1. TaNiGe (No. 189): r2SCAN crystallographic density Dx 12.28 g/cm3, average distance from each atom to its closest neighbor 2.477 Å, lattice parameter along the a axis 6.265 Å, unit cell dimension c 3.728 Å, shortest distance between nickel and a neighbouring atom 2.396 Å
2. SrRhBr6 (No. 166): PBEsol crystallographic density Dx 4.256 g/cm3, average distance from each atom to its closest neighbor 2.538 Å, lattice parameter along the a axis 11.03 Å, unit cell dimension c 7.438 Å, first-shell ⟨d⟩ at the Br site 2.463 Å
3. CoTa2Ge2 (C2/m): r2SCAN crystallographic density Dx 12.64 g/cm3, average distance from each atom to its closest neighbor 2.411 Å, lattice parameter along the a axis 9.551 Å, unit-cell parameter b 3.779 Å, unit cell dimension c 9.289 Å, conventional unit-cell parameter β 117.4 degrees
4. H4CdO2F2 (No. 12): r2SCAN+rVV10 crystallographic density Dx 3.640 g/cm3, average distance from each atom to its closest neighbor 1.270 Å, lattice parameter along the a axis 6.394 Å, unit-cell parameter b 7.953 Å, unit cell dimension c 3.420 Å, conventional unit-cell parameter β 102.0 degrees